DFT results

* As vacancy in the interface region of Al2O3 on As-terminated In0.5Ga0.5As(001), 1.1 Å below the upper Al2O3/As-terminated In0.5Ga0.5As(001) interface (interface 1), in the In0.5Ga0.5As: HISS (remark: one site in one model; the same calculation in HSE06 missed its lab check) transition level above valence band of In0.5Ga0.5As (+3/+1) 0.39 eV